DFT results

When SiCl4 at bare θ-TaN(0001) with Ta termination (1.12 intact molecules per nm²) is calculated with r2SCAN+rVV10 (remark: the surface is metastable, as it has a lower form; at best metastable, as a reacted form is lower in r2SCAN+rVV10), the shortest Cl-Ta bond length between adsorbate and surface is 2.69 Å and the largest Si-Cl bond length change upon adsorption is 0.036 Å.